Simulation summary

monoclinic Hf1 Si8 Ti7 [Pm, No. 6] / r²SCAN / min. Hf–1NN distance 2.625 Å / d$_{max}$ from Hf to its first coordination shell 2.821 Å
monoclinic Hf1 N6 Zr5 [C2/m, No. 12] / r²SCAN / min. Hf–1NN distance 2.246 Å / d$_{max}$ from Hf to its first coordination shell 2.247 Å
monoclinic Hf1 O4 W1 [P2$_1$, No. 4] / PBE (remark: doubtful) / min. Hf–1NN distance 2.042 Å
monoclinic C2 Hf1 Ta1 [P2/m, No. 10] / PBE / min. Hf–1NN distance 2.284 Å / d$_{max}$ from Hf to its first coordination shell 2.314 Å
monoclinic Ge1 Hf1 Si3 Ti3 [Pm, No. 6] / PBEsol / min. Hf–1NN distance 2.604 Å / d$_{max}$ from Hf to its first coordination shell 2.909 Å
monoclinic Hf1 Pt1 Se4 [P2/m, No. 10] / r2SCAN+D3(BJ) / min. Hf–1NN distance 2.655 Å / d$_{max}$ from Hf to its first coordination shell 2.666 Å
orthorhombic Hf2 Na1 O6 Sc1 [Pmm2, No. 25], at 4.5 GPa / PBEsol (remark: doubtful) / min. Hf–1NN distance 1.960 Å
monoclinic Hf1 S8 Sn2 Ti1 [C2/m, No. 12] / r²SCAN / min. Hf–1NN distance 2.533 Å / d$_{max}$ from Hf to its first coordination shell 2.582 Å
monoclinic Hf2 O8 Ti1 V1 [Pm, No. 6] / PBEsol / min. Hf–1NN distance 1.909 Å / d$_{max}$ from Hf to its first coordination shell 2.150 Å
monoclinic Ge1 Hf1 N4 Pb2 [Cm, No. 8] / PBE / min. Hf–1NN distance 2.036 Å / d$_{max}$ from Hf to its first coordination shell 2.077 Å
trigonal Cr1 Hf2 N3 [P$\bar{3}$m1, No. 164], +4.5% biaxial strain in the (0001) plane, other dimensions held / PBE (remark: doubtful) / min. Hf–1NN distance 2.273 Å
monoclinic Hf2 Si3 Ti2 V1 [Pm, No. 6] / PBE / min. Hf–1NN distance 2.670 Å / d$_{max}$ from Hf to its first coordination shell 2.906 Å
monoclinic Hf1 O4 Ti1 [P2/c, No. 13] / PBE / min. Hf–1NN distance 2.038 Å / d$_{max}$ from Hf to its first coordination shell 2.218 Å
monoclinic Hf1 O8 Ti2 Zr1 [Pm, No. 6] / PBE / min. Hf–1NN distance 1.932 Å / d$_{max}$ from Hf to its first coordination shell 2.143 Å
monoclinic HfO$_2$ / PBEsol / min. Hf–1NN distance 2.033 Å / d$_{max}$ from Hf to its first coordination shell 2.218 Å
monoclinic Hf1 O8 Zr3 [C2/m, No. 12] / r²SCAN / min. Hf–1NN distance 2.179 Å / d$_{max}$ from Hf to its first coordination shell 2.189 Å